Task: estimate the GGA-PBEsol result for HgInN₃O₆ (space group R3).
Answer: reciprocal of the direction-averaged inverse hole effective mass 1.466 m_e

Task: estimate the TASK result for YLuAl₂O₆ (yttrium lutetium aluminum oxide) (space group P3̄m1) (-1% [11̄00] uniaxial strain).
Answer: reciprocal of the direction-averaged inverse hole effective mass 1.293 m_e

Task: estimate the HSE result for Na2ZnBr2I2 (space group P1) (remark: doubtful).
Answer: reciprocal of the direction-averaged inverse hole effective mass 1.722 m_e

Task: estimate the AM05 result for Ca₃STe₂ (space group P3̄m1).
Answer: reciprocal of the direction-averaged inverse hole effective mass 0.351 m_e, arithmetic mean of the Voigt and Reuss shear moduli 28.54 GPa, polycrystalline Young's modulus (Hill) 70.44 GPa, elastic stiffness coefficient c11 78.72 GPa and elastic stiffness coefficient c12 24.11 GPa

Task: estimate the GGA-PBEsol result for InGa₆P₇ (indium gallium phosphide) (space group I4̄m2) ((110)-plane biaxial strain: +1%).
Answer: reciprocal of the direction-averaged inverse hole effective mass 0.206 m_e, strain energy 1.547 meV atom⁻¹ and average in-plane normal stress (+ tensile, − compressive) 1.276 GPa

Q: What does r²SCAN give for Rb4O8ICl3 (space group Imm2) (+2% uniaxial strain along [010], other dimensions held)?
A: The reciprocal of the direction-averaged inverse hole effective mass is 1.816 m_e, the strain energy is 0.532 meV atom⁻¹ and the axial stress under uniaxial loading (tensile positive) is 0.666 GPa.

Q: What does GGA-PBEsol give for CdSnCl₆ (cadmium tin chloride) (space group R3̄) (remark: doubtful)?
A: The reciprocal of the direction-averaged inverse hole effective mass is 2.055 m_e.

Task: estimate the LDA result for CsKInBi (space group R3m).
Answer: reciprocal of the direction-averaged inverse hole effective mass 0.643 m_e

Task: estimate the r2SCAN+D3(BJ) result for SnCl₂O₃S₂ (space group P3₁21).
Answer: reciprocal of the direction-averaged inverse hole effective mass 1.149 m_e

Task: estimate the r2SCAN+rVV10 result for Ge₄Sb₂S₇ (space group R3̄m) (-2% [11̄00] uniaxial strain) (remark: doubtful).
Answer: reciprocal of the direction-averaged inverse hole effective mass 0.217 m_e

Task: estimate the GGA-PBEsol result for HfPtO₄ (hafnium platinum oxide) (space group Cmmm) (remark: doubtful).
Answer: reciprocal of the direction-averaged inverse hole effective mass 1.123 m_e

Q: What does PBEsol+D3(BJ) give for Bi₂Se₃ (bismuth selenide) (space group P31c) ((101̄0)-plane biaxial strain: +1%) (remark: doubtful)?
A: The reciprocal of the direction-averaged inverse hole effective mass is 0.594 m_e.
Experiment gives unstrained Bi2Se3 (R-3m) a hole mass of 0.25 m_e (cyclotron mass, B perpendicular to c).

Task: estimate the HSE result for LiLu₂NbO₆ (lithium lutetium niobium oxide) (space group P2₁/c) (remark: doubtful).
Answer: reciprocal of the direction-averaged inverse hole effective mass 3.130 m_e

Q: What does PBEsol+D3(BJ) give for BeNa₂F₄ (beryllium sodium fluoride) (space group I4̄2m)?
A: The reciprocal of the direction-averaged inverse hole effective mass is 4.146 m_e.

Task: estimate the LDA result for Zr4O4TeS3 (space group I4mm).
Answer: reciprocal of the direction-averaged inverse hole effective mass 0.527 m_e

Task: estimate the optB88-vdW result for high quartz (SiO₂) (+0.8% [0001] uniaxial strain) (remark: doubtful).
Answer: reciprocal of the direction-averaged inverse hole effective mass 2.543 m_e